{"compound": "ordered Cd0.5Hg0.5S", "space_group": "P-4m2, no. 115", "system": "Au_Cd, 1 out of 8", "method": "r2SCAN", "lattice parameter a [Å]": 4.172, "lattice parameter c [Å]": 5.875, "mean distance between the dopant and its 4 nearest neighbours [Å]": 2.468, "per-atom volume change ΔV/V_0 [%]": -0.897}
{"compound": "ordered HfSTe0.5Se0.5", "system": "nanosheet", "method": "r2SCAN", "E_vac − E_VBM [eV]": 5.22}
{"compound": "Zr5Ge3", "space_group": "P63/mcm", "method": "LAK", "electronic DOS in a window of about ±0.4 eV centered on the Fermi energy [states/eV per atom]": 0.476}
{"compound": "ordered Ba0.5Ca0.5F2", "space_group": "R-3m, no. 166", "system": "(11-20) facet, 8.3 Å thick film", "method": "PBE0@PBE", "electron affinity [eV]": 0.46}
{"compound": "ordered W0.75Mo0.25", "space_group": "Cmmm, no. 65", "system": "Zr_W (site 4 of 4), 16.7% Zr substitution", "method": "PBE", "electronic DOS in a window of about ±0.4 eV centered on the Fermi energy [states/eV per atom]": 0.590}
{"compound": "Al3Rh", "space_group": "Pm-3m, no. 221", "system": "(111) facet, 13.3 Å thick film", "method": "PBEsol", "electronic DOS in a window of about ±0.2 eV centered on the Fermi energy [states/eV per atom]": 0.288}
{"compound": "WRuN", "space_group": "P4/nmm", "system": "(100) surface, 5.6 Å film", "method": "PBEsol", "E_surf [J m-2]": 2.60}
{"compound": "ordered Cd0.5Zn0.375Hg0.125Se", "space_group": "Cm, no. 8", "method": "Stillinger-Weber (force field)", "G_VRH [GPa]": 28.68, "Young's modulus E in the Hill approximation [GPa]": 73.91, "frequency of the highest optical mode at Γ in the computed cell [cm-1]": 313.6, "mixing energy relative to CdHgSe2 and CdZnSe2 in the Pmn21 structure [meV atom⁻¹]": 3.088}
{"compound": "AlGa2As3", "space_group": "P3m1, no. 156", "system": "(11-20) facet, 8.0 Å thick film", "method": "HSE06", "E_vac − E_VBM [eV]": 5.54}
{"compound": "GaP", "system": "(110) facet, 3.8 Å thick film", "experiment": "electron affinity = 3.45 eV (single crystal, (110) face, cleaved surface, approximate preliminary value, photoemission)", "method": "LDA", "electron affinity [eV]": 3.99}
{"compound": "Mn2LaGe2", "space_group": "I4/mmm, no. 139", "system": "In_Ge, 1 out of 10", "method": "r2SCAN", "electronic DOS in a window of about ±0.4 eV centered on the Fermi energy [states/eV per atom]": 0.726, "spin polarisation in the vicinity of the Fermi level [%]": -11.46, "net spin magnetization integrated over the cell [μB]": 32.7, "largest local magnetic moment (spin contribution) [μB]": 3.320}
{"compound": "AgCo", "space_group": "R-3m, no. 166", "system": "(11-20) facet, 9.5 Å thick film", "method": "PBE", "total magnetic moment per atom [μ_B/atom]": 0.89}
{"compound": "C", "space_group": "Fd-3m", "system": "(111) surface, 14.4 Å film, hydrogen-capped", "method": "PBEsol", "centre-to-centre vertical distance between the film's highest and lowest atoms other than hydrogen [Å]": 12.79, "closest contact distance among atoms other than hydrogen [Å]": 1.531}
{"compound": "Hf3Si3P8", "space_group": "Imm2", "system": "neutral P interstitial, 28-atom cell", "method": "LDA", "electronic DOS in a window of about ±0.4 eV centered on the Fermi energy [states/eV per atom]": 0.374}
{"compound": "L10 CoPt", "space_group": "P4/mmm", "system": "(110) surface, 9.4 Å film", "method": "PBEsol", "mean nearest-neighbor separation [Å]": 2.573, "slab thickness d between the centres of the outermost atoms [Å]": 7.486, "closest atom–atom distance [Å]": 2.548}
{"compound": "CdTe", "experiment": "band gap = 1.5 eV (zinc blende)", "method": "HSE06@PBE", "calculated electronic band gap [eV]": 1.27}
{"compound": "Cu", "system": "neutral H_i, 27-atom simulation cell", "method": "r2SCAN", "electronic DOS in a window of about ±0.4 eV centered on the Fermi energy [states/eV per atom]": 0.274}
{"compound": "In5P3Bi2", "space_group": "I-4m2", "system": "Si substituting for In (site 3 of 3), 10% Si", "method": "TPSS", "electronic DOS in a window of about ±0.4 eV centered on the Fermi energy [states/eV per atom]": 0.131}
{"compound": "ordered CoSi0.25Ge0.75", "space_group": "R3, no. 146", "system": "Sb_Si, 1 out of 4", "method": "PET-OMAD-S (machine-learned potential)", "substitution energy [eV]": 2.01}
{"compound": "V3HfSi4Ge4", "space_group": "C222, no. 21", "method": "PBE", "remark": "doubtful: it includes the strain energy of another functional's geometry", "formation energy from the elements [eV atom⁻¹]": -0.27}
{"compound": "ordered ZnS0.75Se0.25", "space_group": "Amm2, no. 38", "method": "MACE-MPA-0+D3(BJ) (machine-learned potential)", "mean atomic volume [A^3/atom]": 20.3}
{"compound": "TaNbMo2C2", "space_group": "P3m1", "system": "N substituting for C (next to 6 Mo), 25% N", "method": "LDA", "lattice parameter a [Å]": 3.068, "lattice parameter c [Å]": 18.82, "mean distance between the dopant and its 6 nearest neighbours [Å]": 2.084, "per-atom volume change ΔV/V_0 [%]": -0.163}
{"compound": "WNbSe2Te2", "space_group": "P3m1, no. 156", "system": "I_Te (next to 3 Nb), 1 out of 8", "method": "optB88-vdW", "electronic DOS in a window of about ±0.4 eV centered on the Fermi energy [states/eV per atom]": 0.331}
{"compound": "Sc5Y3N8", "space_group": "Pmm2, no. 25", "system": "neutral V_N (site 1 of 6), relative to the pure elements, supercell of 32 atoms", "method": "PBEsol", "energy of formation [eV]": 3.30}
{"compound": "BeGeAs2", "space_group": "R3m, no. 160", "system": "Si_Ge, 1 out of 7", "method": "r²SCAN+D3(BJ)", "remark": "doubtful: it includes the strain energy of another functional's geometry", "substitution energy [eV]": -0.16}
{"compound": "ordered Mg0.5Zn0.5O", "space_group": "R-3m, no. 166", "system": "(11-20) facet, 9.0 Å thick film", "experiment": "Mg0.5Zn0.5O (alloy): band gap = 4.5 eV (film)", "method": "PBE0@PBE", "calculated electronic band gap [eV]": 3.62}
{"compound": "Bi2O2Se", "space_group": "I4/mmm, no. 139", "system": "(101) facet, 11.1 Å thick film", "method": "PBEsol", "electron affinity [eV]": 3.30}
{"compound": "RbO3Br", "space_group": "R3m, no. 160", "system": "(11-20) facet, 12.3 Å thick film", "method": "WC", "electron affinity [eV]": 2.45}
{"compound": "ordered Ga0.5Al0.5As0.5Sb0.5", "space_group": "P3m1, no. 156", "method": "PBE", "mean atomic volume [A^3/atom]": 27.0}
{"compound": "ZnCd2S3", "space_group": "Cmc2_1, no. 36", "method": "HSE06@PBE", "calculated widest band gap in the vicinity of the Fermi level [eV]": 2.233, "calculated highest occupied to lowest unoccupied eigenvalue gap [eV]": 2.233}
{"compound": "BaGeO3", "space_group": "P212121", "method": "PBEsol", "formation energy from the elements [eV atom⁻¹]": -2.39}
{"compound": "Al6TaTi", "space_group": "Cmmm, no. 65", "system": "Nb_Ta, 1 out of 4", "method": "PBE", "substitution energy [eV]": -0.38}